DFT results

compound & space group & case & functional & remark & result \\
\hline
α-quartz silica & P3_221, #154 & C_O-K_i associate, in its lowest form at each charge & HSE06 & not checked against measurements & relaxation volume ΔV_rel of the 0 charge state 25.7 Å^3 \\
zinc-blende gallium antimonide & F-43m, #216 & v_Ga-v_Sb associate, in its lowest form at each charge & HSE06 & not checked against measurements & relaxation volume of the defect with charge -2, electron chemical potential at the VBM -35.5 Å^3; relaxation volume in charge state -2 with the Fermi level at the conduction band minimum -84.6 Å^3; lowest (most negative or least positive) strain derivative of the formation energy among defect orientations, (001) biaxial tension, charge state -2, Fermi level at the valence band maximum 101 meV/%; maximum dE_f/dε over defect orientations for biaxial tensile strain in the (001) plane, q = -2, EF at the VBM 211 meV/%; strain derivative of the defect formation energy for uniaxial stress along [110] (tensile strain positive), charge state -2, EF at the VBM, minimum over defect orientations 42 meV/%; formation energy change per unit tensile strain under [110] uniaxial stress, highest value over orientations, q = -2, EF at the valence band maximum 160 meV/% \\
monoclinic hafnia & P2_1/c, #14 & S_O-v_O associate, in its lowest form at each charge & DD-r2SCAN & not checked against measurements & relaxation volume of the defect with charge +1, electron chemical potential at the VBM 1.7 Å^3; relaxation volume in charge state +1 with the Fermi level at the conduction band minimum 3.0 Å^3 \\
hexagonal La2O3 & P-3m1 & Zr on La's site next to a vacancy of O, in its lowest form at each charge & r2SCAN & not checked against measurements & relaxation volume of the defect with charge +2, electron chemical potential at the VBM -7.6 Å^3; relaxation volume in charge state +2 with the Fermi level at the conduction band minimum -7.0 Å^3 \\
titanium trialuminide & I4/mmm, #139 & P_i, most stable site, P next to 5 Al and 4 Ti, host Al displaced off the lattice sites & r2SCAN & rough, from a coarse k-mesh & defect relaxation volume 13.3 Å^3 \\
HfSiO4 & I41/amd & La on Hf's site next to a vacancy of O, in its lowest form at each charge & DD-r2SCAN & not checked against measurements & relaxation volume of the defect with charge +1, electron chemical potential at the VBM 13.6 Å^3; relaxation volume in charge state +1 with the Fermi level at the conduction band minimum 17.5 Å^3; dE_f/dε_∥ ((001) biaxial strain, tension positive, charge state +1, EF = E_VBM) -208 meV/%; strain derivative of the defect formation energy for uniaxial stress along [100] (tensile strain positive), charge state +1, EF at the VBM, minimum over defect orientations -108 meV/%; formation energy change per unit tensile strain under [100] uniaxial stress, highest value over orientations, q = +1, EF at the valence band maximum -90 meV/% \\
c-boron arsenide & - & As_B-Si_B associate, in its lowest form at each charge & r2SCAN & the pair may not be bound; not checked against measurements & relaxation volume of the defect with charge +1, electron chemical potential at the VBM 32.8 Å^3; relaxation volume in charge state +1 with the Fermi level at the conduction band minimum 31.7 Å^3; lowest (most negative or least positive) strain derivative of the formation energy among defect orientations, (001) biaxial tension, charge state +1, Fermi level at the valence band maximum -462 meV/%; maximum dE_f/dε over defect orientations for biaxial tensile strain in the (001) plane, q = +1, EF at the VBM -406 meV/%; strain derivative of the defect formation energy for uniaxial stress along [110] (tensile strain positive), charge state +1, EF at the VBM, minimum over defect orientations -258 meV/%; formation energy change per unit tensile strain under [110] uniaxial stress, highest value over orientations, q = +1, EF at the valence band maximum -186 meV/% \\
rhombohedral LAO & R-3c, #167 & N_O-N_O associate, in its lowest form at each charge & r2SCAN & rough, as the host's stress is far from linear; not checked against measurements & relaxation volume of the defect with charge +2, electron chemical potential at the VBM 10.0 Å^3; relaxation volume in charge state +2 with the Fermi level at the conduction band minimum 8.1 Å^3 \\
sinoite (disilicon dinitride oxide) & - & v_O-v_Si associate, in its lowest form at each charge & DD-r2SCAN & not checked against measurements & relaxation volume of the defect with charge -2, electron chemical potential at the VBM 10.9 Å^3; relaxation volume in charge state -2 with the Fermi level at the conduction band minimum -9.3 Å^3; dE_f/dε_∥ ((001) biaxial strain, tension positive, charge state -2, EF = E_VBM) -125 meV/%; linear coefficient of E_f(ε) for uniaxial stress in the [100] direction, ε > 0 in tension, charge state -2, εF at the VBM -2 meV/% \\
alpha-aluminum oxide & R-3c, #167 & C_Al-Zn_Al associate, in its lowest form at each charge & DD-r2SCAN & not checked against measurements & relaxation volume of the defect with charge -1, electron chemical potential at the VBM 4.8 Å^3; relaxation volume in charge state -1 with the Fermi level at the conduction band minimum -3.3 Å^3 \\
diamond cubic Si & Fd-3m & Au on Si's site next to interstitial F, in its lowest form at each charge & r2SCAN & - & relaxation volume of the defect with charge +1, electron chemical potential at the VBM 15.2 Å^3; relaxation volume in charge state +1 with the Fermi level at the conduction band minimum 12.4 Å^3; lowest (most negative or least positive) strain derivative of the formation energy among defect orientations, (001) biaxial tension, charge state +1, Fermi level at the valence band maximum -133 meV/%; maximum dE_f/dε over defect orientations for biaxial tensile strain in the (001) plane, q = +1, EF at the VBM -108 meV/%; strain derivative of the defect formation energy for uniaxial stress along [110] (tensile strain positive), charge state +1, EF at the VBM, minimum over defect orientations -117 meV/%; formation energy change per unit tensile strain under [110] uniaxial stress, highest value over orientations, q = +1, EF at the valence band maximum 16 meV/% \\
rutile tin dioxide & P4_2/mnm, #136 & Al_Sn-Zn_Sn associate, in its lowest form at each charge & r2SCAN & the pair may not be bound; not checked against measurements & relaxation volume of the defect with charge -3, electron chemical potential at the VBM -4.2 Å^3; relaxation volume in charge state -3 with the Fermi level at the conduction band minimum -29.9 Å^3; dE_f/dε_∥ ((001) biaxial strain, tension positive, charge state -3, EF = E_VBM) 13 meV/%; linear coefficient of E_f(ε) for uniaxial stress in the [100] direction, ε > 0 in tension, charge state -3, εF at the VBM 3 meV/% \\